Calculated properties

We ran r2SCAN on intermetallic Ba2SrCa7Mg2 (I4mm) and found that its V/N is 43.8 Å3/atom.